Calculated properties

With PBEsol (partly with r2SCAN force constants) + T-matrix and Boltzmann transport, we obtain for an antimony substitutional on carbon in 4H-carborundum (4H, hex. C site, net charge +1, 1E+20 defects/cc, excl. free-carrier scattering, orientation avg.) (remark: the same calculation in r2SCAN missed its lab check on dopants that give free carriers; the defect's scattering is probably a little low; from a small supercell, whose images affect the defect strongly) a relative lowering of the 300 K lattice thermal conductivity of 68 % and a 300 K thermal resistivity rise due to defects of 4.9 m K/kW.
With HSE06 (partly with r2SCAN force constants) + T-matrix and Boltzmann transport, we obtain for sulfur on a lattice site in cubic diamond (carbon) (q = +1, 1 unpaired spin, defect density 1e20 cm⁻³, without phonon-carrier scattering) (remark: the same calculation in r2SCAN missed its lab check on dopants that give free carriers; leaves out scattering by the defect's spin or reorientation; from a small supercell, whose images affect the defect strongly; the force constants are rough) a relative lowering of the 300 K lattice thermal conductivity of 75 % and a 300 K thermal resistivity rise due to defects of 1.1 m K/kW.
With HSE06 (partly with r2SCAN force constants) + T-matrix and Boltzmann transport, we obtain for a fluorine substitutional on nitrogen in cubic boron nitride [F-43m, cubic] (q = +1, 1 unpaired spin, defect density 1e20 cm⁻³, without phonon-carrier scattering) (remark: the same calculation in r2SCAN missed its lab check on dopants that give free carriers; the defect's scattering is probably a little low; leaves out scattering by the defect's spin or reorientation; from a small supercell, whose images affect the defect strongly; rough, as an atom is too loosely held to be harmonic; rough, as its distortion may be an artifact of one k-point) a relative lowering of the 300 K lattice thermal conductivity of 65 % and a 300 K thermal resistivity rise due to defects of 2.0 m K/kW.